First-principles data

Q: What does MVS give for an IrSrTa(100) slab (No. 129) (film thickness 4.5 Å) (remark: doubtful)?
A: The density of states within about 0.2 eV of the Fermi level is 0.619 states/eV per atom.

Q: What does DFT-LDA give for a neutral Zr vacancy in Zr4FeCo (I422) (24-atom cell, from the pure elements) (remark: doubtful: it includes the strain energy of another functional's geometry)?
A: The formation energy is 3.32 eV.